Compound & Case & Functional & Remark & Result \\
\hline
an α-In2Se3-type monolayer of AlInSSe2 (Se-Al-S-In-Se from the bottom) & the polar form is the one with its fourfold metal below, in the reversed form with its fourfold metal above, on the polar form's lattice & PBEsol with spin-orbit coupling & not checked against measurements & calculated bandgap energy 1.4 eV \\
Ru(CH2CHCHCH2)(CO)3 adsorbed on Ru(0001) precovered with 1.9 CH2CHCHCH2 per nm² & 1.59 nm² cell & RPBE//rev-vdW-DF2 & the same calculation in rev-vdW-DF2 missed its lab check on clean surfaces; a ligand is bound by another atom than usual & adsorption energy (negative values indicate binding) -1.02 eV; ΔE$_{ads}$ relative to the clean surface (positive = weaker adsorption) 0.58 eV \\
B4 zinc oxide & N replacing O paired with Cu replacing Zn, charge -1, spin 1/2, about C3v symmetry, nucleus: O with 3 Zn at 1.95 Å and 1 Cu at 2.04 Å, 2.04 Å from the atom with the most spin, mean of 3 alike & HSE06 & - & p-orbital spin population in the atom's PAW sphere 0.021 electrons \\
clean m-HfO$_{2}$(001) & surface O atom (bonded to 2 Hf, and to C of the adsorbate; 0.1 Å above the adsorbate-free surface's top heavy atom; O-Hf 2.41 to 2.43 Å, O-adsorbate C 1.24 Å) beside reacted hexafluorobutadiene (split into C4F4 (on Hf and O) and 2 × F (on Hf)), coverage 0.95 per nm² & HSE06 ΔSCF on r2SCAN+rVV10 geometries & its lab check passed, but had no case like this; the surface is metastable, as it has a lower form; other products may be lower; less sure, as electrons probably drifted into a level that the hole pulls down & O 1s binding energy (referenced to the vacuum level of the adsorbate-free surface, calibrated to one measured line) 539.35 eV; O 1s core-level shift with respect to the substrate line 3.31 eV \\
hydrolysis of the Si–Ge bond in the SiGe cluster model SiH$_{2}$(GeH$_{3}$)-GeH$_{3}$ by H2O in aqueous solution & 2 further explicit waters, in pure water, direct path with no adduct & r2SCAN-D4/SMD//B3LYP-D4 & this method missed its lab check; the change with temperature is unreliable; rough, as its top isn't a saddle; ωB97M-V's barriers for Ge and SiGe are far above those from measured etch rates & log10 k (Eyring, per bond, k in s⁻¹, 80 °C, pure water) -7.0; log10 k (Eyring, per bond, k in s⁻¹, 160 °C, pure water) -4.7 \\
(CH₃)₂NNH₂ adsorbed on CH₂CHCH₂-precovered Rh(111) with 3.0 CH₂CHCH₂ per nm² & in-plane cell area 1.01 nm² & RPBE//rev-vdW-DF2 & the same calculation in rev-vdW-DF2 missed its lab check on clean surfaces & adsorption energy (negative values indicate binding) 0.92 eV; ΔE$_{ads}$ relative to the clean surface (positive = weaker adsorption) 1.28 eV \\
3C-silicon carbide & Mo replacing Si, net spin 1 μB at charge +1 and 2 μB at charge 0 & r2SCAN & from an extrapolated curve; such barriers missed their lab check, and real ones can be far lower & classical barrier for hole capture at charge state 0 (configuration-coordinate diagram) 0.35 eV \\
CH3F adsorbed on Al-terminated Ni2Al3(10-11) & - & rev-vdW-DF2 & - & ΔZPE of adsorption 0.03 eV; Bader charge on the adsorbate (net) -0.11 e; ΔWF on adsorption, 1.21 nm² per adsorbate -0.65 eV; upper end of the adsorbate's harmonic vibrational spectrum 3086 cm⁻¹ \\
interstitial hydrogen near the interface between HfSiO$_{4}$ and Si(001) & 0.2 Å into the amorphous HfSiO4 from interface 2, the lower (001) face of Si against HfSiO4, bonded to 1 O at charge +1, bonded to 1 Si at charge -1 & TASK & one site in one model; its depth differs with its charge; the same calculation in HSE06 missed its lab check & ε(+1/0) − E$_{VBM}$, Si 0.17 eV \\
silicon (111) surface, initially bare with a (2×2) adatom and rest-atom structure, with 5.2 × 10¹⁴ F atoms/cm² adsorbed & removal of one surface atom as SiF4(g), 1.53 nm² cell & rev-vdW-DF2//r2SCAN+rVV10 & not checked against measurements; a rebuilt layer, which a real surface needn't reach; an upper bound & ΔE$_{removal}$ at the most favorable site found, with any ligands drawn from the surface 2.33 eV \\
otherwise Cl-terminated Ge(001)-(2×1) & reaction F* + H* → HF(g) (recombinative desorption) at the two atoms of one dimer (Ge-F and Ge-H), 2.56 nm² cell & transition-state theory on r2SCAN+rVV10 & this method missed its lab check on barriers & common logarithm of the reaction rate constant over the barrier (s⁻¹) at T = 300 °C -1.4; common logarithm of the reaction rate constant over the barrier (s⁻¹) at T = 400 °C 0.7; common logarithm of the reaction rate constant over the barrier (s⁻¹) at T = 500 °C 2.4 \\
gaseous SnCl4(PH3) & name: tetrachloro(phosphine)tin & binary-encounter-Bethe (BEB) theory on G0W0 levels//ωB97X-D3(BJ) & not checked against measurements & 100 eV total electron ionisation (EI) cross-section 20.9 Å²; 200 eV total electron ionisation (EI) cross-section 15.7 Å²; 500 eV total electron ionisation (EI) cross-section 8.85 Å²; 1000 eV total electron ionisation (EI) cross-section 5.27 Å² \\